Simulation summary

| formula | space group | system | functional | calculated energy band gap [eV] |
|---|---|---|---|---|
| Ba2ScNbO6 | Pmm2 | -1.2% biaxial strain in the (010) plane | PBEsol | 1.04 |
| indium aluminum gallium phosphide (In3AlGa2P6) | P31m | - | HSE06@PBE | 1.55 |